{"compound": "Sm5Pt2Sb", "space_group": "I4/mcm", "method": "DFT-r2SCAN", "mean atomic volume [Å³ per atom]": 27.0}
{"compound": "(111) CsCl-type RhLu surface", "method": "DFT-r2SCAN", "specific surface energy [J/m²]": 1.78}
{"compound": "HfY14CaON15", "space_group": "Pmma, no. 51", "method": "r²SCAN+rVV10", "net spin moment [Bohr magnetons per atom]": 0.00}
{"compound": "(001) Pt2Ni3 surface", "space_group": "P4mm, no. 99", "system": "slab: large", "method": "DFT-r2SCAN", "H2O adsorption energy (r2SCAN) [eV]": -0.46, "NH3 adsorption energy (r2SCAN) [eV]": -0.92, "r²SCAN relative adsorption energy ΔΔE_ads(H2O − NH3) [eV]": 0.46}